SrNiO3 (Pm-3m), Zn substituting for Ni, 1 in 8; AM05 (remark: doubtful); density of states within about 0.4 eV of the Fermi level: 1.035 states/eV per atom; spin polarisation near the Fermi level: -39.67 %; net spin moment of the cell: 7.259 μB; largest spin moment on one atom: 0.365 μB
NiHfSi2 (No. 129), Zn(Ni), 1-in-8 replacement; DFT (PBEsol); density of states within about 0.4 eV of the Fermi level: 0.551 states/eV per atom
CrCuBaAs2 (No. 119), neutral V(Cr), 25-atom simulation cell; r2SCAN+rVV10; density of states within about 0.4 eV of the Fermi level: 0.406 states/eV per atom; spin polarisation near the Fermi level: 78.70 %; net spin moment of the cell: 9 μB; largest spin moment on one atom: 2.889 μB
Zn6CuRuSr2 (No. 12); DFT-LDA; density of states within about 0.4 eV of the Fermi level: 0.475 states/eV per atom
Ni6CoMn (No. 12); optB88-vdW; density of states within about 0.4 eV of the Fermi level: 1.342 states/eV per atom; spin polarisation near the Fermi level: -40.15 %; largest spin moment on one atom: 3.043 μB
In3AuCa3Ge2 (No. 157); rev-vdW-DF2; density of states within about 0.4 eV of the Fermi level: 0.237 states/eV per atom
IrTaSi (No. 11); OFR2; density of states within about 0.4 eV of the Fermi level: 0.387 states/eV per atom
Mg2Si (No. 62), As(Si), 1-in-16 replacement; DFT (PBEsol); density of states within about 0.4 eV of the Fermi level: 0.212 states/eV per atom
ordered InP0.5Sb0.5 (No. 164); DFT (PBEsol); density of states within about 0.4 eV of the Fermi level: 0.430 states/eV per atom
InZnHfSc (No. 99), Ag(Zn), 1-in-8 replacement; DFT (PBEsol); density of states within about 0.4 eV of the Fermi level: 0.770 states/eV per atom
GaZr4Si (No. 97), neutral Zr(i), 24-atom simulation cell; HISS; density of states within about 0.4 eV of the Fermi level: 0.443 states/eV per atom
GaCu2Ti3 (No. 123); HISS; density of states within about 0.4 eV of the Fermi level: 0.719 states/eV per atom
Zr2ScMgC (No. 123), Mn(Mg), 1-in-8 replacement; HSE06 hybrid DFT; density of states within about 0.4 eV of the Fermi level: 0.410 states/eV per atom; spin polarisation near the Fermi level: -2.80 %; net spin moment of the cell: 3.799 μB; largest spin moment on one atom: 4.679 μB
V (No. 229); HSEsol; density of states within about 0.4 eV of the Fermi level: 1.281 states/eV per atom
Sn2AuLa5 (No. 55); r2SCAN+D3(BJ); density of states within about 0.4 eV of the Fermi level: 0.876 states/eV per atom
Ti6Si2C (No. 189); MS-PBEl; density of states within about 0.4 eV of the Fermi level: 0.495 states/eV per atom; energy of mixing from Ti2Si and Ti2C in the P-62m structure: -75.77 meV/atom
Ga6RuSr2 (No. 147), Hg(Ga), 1-in-18 replacement; GAM; density of states within about 0.4 eV of the Fermi level: 0.477 states/eV per atom
Al2GaC (No. 194); vdW-DF3-opt1; density of states within about 0.4 eV of the Fermi level: 0.250 states/eV per atom
Ga2Nb5Sb (No. 140), neutral V(Nb) (4-fold site), 32-atom simulation cell; HSE06 hybrid DFT; density of states within about 0.4 eV of the Fermi level: 0.351 states/eV per atom
CrMo2Nb3C4N2 (No. 12); optB88-vdW (remark: not the ground state; doubtful); density of states within about 0.4 eV of the Fermi level: 0.512 states/eV per atom
ordered RhNiAs0.5P0.5 (No. 99); HISS; density of states within about 0.4 eV of the Fermi level: 0.098 states/eV per atom
AlZr2Mg (No. 123), neutral V(Al), 36-atom simulation cell; HSE12s; density of states within about 0.4 eV of the Fermi level: 0.735 states/eV per atom
CaAg6Ga4 (P-6m2); DFT-LDA; density of states within about 0.4 eV of the Fermi level: 0.351 states/eV per atom
Zr5Sn3Si (P63/mcm), Al substituting for Si, 1 in 4; DFT-LDA; density of states within about 0.4 eV of the Fermi level: 0.624 states/eV per atom
Al2Cr3TaC2 (No. 156), neutral O(i), 32-atom simulation cell; r2SCAN+rVV10 (remark: doubtful: the average over energy may be far from the value at the Fermi level itself, and can even change the other way); density of states within about 0.4 eV of the Fermi level: 0.641 states/eV per atom
Mg3RhAg (Cmcm), neutral Rh vacancy, 30-atom cell; r2SCAN meta-GGA; density of states within about 0.4 eV of the Fermi level: 0.364 states/eV per atom
SrIrO3 (P63mc); DFT (PBEsol); density of states within about 0.4 eV of the Fermi level: 0.432 states/eV per atom
ordered Cu2Te0.5Se2.5 (No. 59), Sb(Se) (next to 4 Cu), 1-in-20 replacement; r2SCAN meta-GGA; density of states within about 0.4 eV of the Fermi level: 0.553 states/eV per atom
SrMg2Sn4 (P-1), neutral Sr vacancy, 28-atom cell; BLYP; density of states within about 0.4 eV of the Fermi level: 0.365 states/eV per atom
Fe6PtPdNi2 (P4mm), Cr substituting for Fe (site 3 of 6), 8.33% Cr; DFT (PBEsol) (remark: doubtful); density of states within about 0.4 eV of the Fermi level: 1.012 states/eV per atom; spin polarisation near the Fermi level: -38.92 %; net spin moment of the cell: 29.2 μB; largest spin moment on one atom: 2.804 μB
Al4Cu2NiRh (No. 38); OFR2; density of states within about 0.4 eV of the Fermi level: 0.319 states/eV per atom
ZrAuGe2 (P4/nmm), Si substituting for Ge (next to 4 Ge and 4 Zr), 1 in 16; r2SCAN+D3(BJ); density of states within about 0.4 eV of the Fermi level: 0.409 states/eV per atom